DFT results

When H2 on Si-terminated tetragonal MoSi2(112) is calculated with detailed balance with unit sticking on r2SCAN+rVV10//rev-vdW-DF2 (remark: the same calculation in rev-vdW-DF2 missed its lab check on binding energies), the desorption rate constant at 200 °C, log10(k/s⁻¹) is 11.5, the desorption rate constant at 300 °C, log10(k/s⁻¹) is 11.5 and the desorption rate constant at 400 °C, log10(k/s⁻¹) is 11.4.
We ran rev-vdW-DF2//r2SCAN+rVV10 on H2O adsorbed on a full inhibitor layer of ethanol (bound by EtOH + OH* → C2H5O* + H2O; 5.4 per nm²) on non-crystalline Al2O3 with 7.2 surface OH groups per square nanometer (slab cell with a surface area of 1.11 nm²) (remark: r2SCAN+rVV10 missed its lab check on layers' densities and losses; one patch of a glass that a learned potential made; the reference surface relaxed to a lower form; the slab has a lower form) and found that its ΔE_ads for the molecularly adsorbed state (negative = stable) is -0.76 eV.
We ran DFT-HSE06 on rhombohedral Y3Pd2 (R-3) (DFT-r2SCAN optimised crystal structure) (remark: a lower, magnetic state may exist) and found that its a-axis ρ₀λ figure of merit in the constant-mean-free-path approximation is 32.4 ×10⁻¹⁶ Ω m², its ρλ along the c axis at constant λ is 23.3 ×10⁻¹⁶ Ω m² and its resistivity × mean free path (constant MFP, based on direction-averaged conductivity) is 28.7 ×10⁻¹⁶ Ω m².
When an In atom (neighbours O at 2.10, 2.11, 2.18, 2.19 and 2.26 Å; nearest metal Ga at 3.17 Å; 5.65 Å from the defect) at an O vacancy (charge +1; the missing O was bonded to 1 In and 3 Zn; nearest metals In at 2.0 Å, Zn at 2.4 Å, Zn at 2.5 Å, Zn at 2.7 Å and Zn at 3.7 Å) in a-In–Ga–Zn–O with cation ratio In:Ga:Zn = 5:1:6 is calculated with HSE06 on r2SCAN geometries (remark: not checked against measurements; a learned potential made the glass; this method's Ga and In couplings were 30 to 70% too small in two measured radicals; the isotropic part lacks core polarization; this form is never the stable one in HSE06), the isotropic hyperfine interaction with the indium-115 nucleus is 104 MHz, the smallest-magnitude principal value of the ¹¹⁵In hyperfine tensor is 100 MHz, the middle eigenvalue of the In-115 hyperfine matrix (ordered by magnitude) is 101 MHz and the ¹¹⁵In HFCC (largest-magnitude principal component) is 111 MHz.
We ran rev-vdW-DF2 on cyclo[C(C(CH2)(CH3))CHCHC(CH3)CHCH](ads) + O(ads) → cyclo[C(C(CH)(CH3))CHCHC(CH3)CHCH](ads) + OH(ads) on Ru(10-11) and found that its transition-state C–H bond length for the bond being broken is 1.40 Å, its transition-state H–O distance for the bond being formed is 1.37 Å, its TS imaginary mode frequency with a frozen slab (absolute value) is 1510 cm-1, its q_ads(TS), net Bader charge is -1.32 e and its zero-point vibrational energy correction to the forward reaction barrier is -0.16 eV.
We ran rev-vdW-DF2 on a pseudomorphic Nb overlayer on Ag(100) (remark: the same calculation in r2SCAN+rVV10 missed its lab check on wetting) and found that its film growth energy per atom for ML 1 with unstrained bulk metal as the reference (negative sign = wetting) is 1.39 eV, its change in surface energy on adding the first monolayer, relative to the bulk metal is 2.63 J m-2 and its E_buried − E_overlayer per film atom, for the first monolayer under the top substrate layer is -0.75 eV.
When reacted HBr (split into Br (on Zn) and H (on O)) on hydroxylated (0001) surface of wurtzite ZnO with 5.6 bridging OH groups per nm² (surface coverage 0.92 nm⁻²) is calculated with r2SCAN on r2SCAN+rVV10 geometries (remark: the slab has an unscreened polarization field; other products may be lower), the adsorbate-induced vacuum level shift relative to the adsorbate-free surface is 0.82 eV.
We ran DFT-HSE06 on a Ni(Ta) center in anosovite-type tantalum(V) nitride (8f position, CN = 6 (N), average neighbour distance 2.09 Å) and found that its d_NN(Ni–N) at q = -1 is 1.95 Å, its displacement of Ni from the lattice site in charge state -1 is 0.13 Å, its d_NN(Ni–N) at q = -2 is 1.97 Å, its displacement of Ni from the lattice site in charge state -2 is 0.18 Å, its d_NN(Ni–N) at q = -3 is 2.02 Å and its displacement of Ni from the lattice site in charge state -3 is 0.02 Å.